{"formula": "V_O near the interface of amorphous Al2O3 deposited on monolayer MoS2", "case": "2.1 Å into the amorphous Al2O3 from interface 1, at a site bonded to 3 Al", "xc": "r²SCAN+rVV10", "remark": "one site in one model; a nearby site is lower; a lower state of another sort isn't counted; includes a wider rearrangement of the stack; not converged with the cell's size; an unsure charge correction; a lower structure may be missing; the same calculation in HSE06 missed its lab check", "transition level above valence band of monolayer MoS2 (+2/0) [eV]": 1.58}